Calculated properties

[transition-state theory on HSE06-D3(BJ)//r2SCAN+rVV10] amorphous SiO2 surface with an OH density of 4.1 nm⁻², reaction O-H* + Ru(C6H6)(chd) → O-Ru(C6H6)(chd·H)* (Ru(C6H6)(chd) = (benzene)(1,3-cyclohexadiene)ruthenium) at a full inhibitor layer of bis(dimethylamino)dimethylsilane (bound by SiMe2(NMe2)2 + H* → SiC4H12N* + C2H7N; 2.1 per nm²), 1.45 nm² slab cell, gas phase at 10 Pa (remark: not checked against measurements; one patch of a glass that a learned potential made; the slab has a lower form; with estimated vibrations): Arrhenius Ea of the reaction from the adsorbed state at 250 °C = 2.30 eV, log10 of the first-order rate constant for reaction of the adsorbed species, in s⁻¹, at 250 °C = -9.6, log10(k_rev/s⁻¹) at 250 °C = 7.1, base-10 logarithm of the per-site forward rate in s⁻¹ at 250 °C, assuming no reverse reaction = -16.9